Simulation summary

We ran GGA-PBEsol on W2Mo5 (I4/mmm, No. 139) and found that its C33 is 510.5 GPa, its C44 is 118.2 GPa, its Poisson's ratio (Voigt–Reuss–Hill average) is 0.301, its aggregate compressional wave velocity VP is 6.018 km/s, its transverse acoustic velocity vT in polycrystalline form is 3.211 km/s and its Debye temperature (elastic) is 429.0 K.

We ran r2SCAN+D3(BJ) on C7H3F2As (P2_1/m, No. 11) and found that its atomic volume is 13.3 Å³ per atom.

When K4TiVF10 (C2/m) is calculated with GGA-PBEsol, the mean bond length between the K site and its 6 nearest neighbours is 2.631 Å.

When W2RhNi8 (C2/m, No. 12) is calculated with r²SCAN, the heat of formation is -0.04 eV/atom.

When MgSnO3 (Cmcm, No. 63) is calculated with GGA-PBEsol, the calculated direct gap Eg,dir is 2.017 eV.

When D024 TiPt3 (P63/mmc) (+2% biaxial strain in the (0001) plane, other dimensions held) is calculated with GGA-PBEsol (remark: doubtful: the average over energy may be far from the value at the Fermi level itself, and can even change the other way), the mean density of states in a window of roughly ±0.4 eV centred on EF is 0.591 states/eV per atom.

We ran HISS on Ga2B4N5As (P3m1, No. 156) (lattice parameters set to Ga2B4N5P values) and found that its calculated Eg is 0.00 eV.

When Ta2Nb2MoP5 (P-6m2) (-0.75% uniaxial strain along [11-20]) is calculated with r²SCAN, the atomic volume is 15.5 Å³ per atom.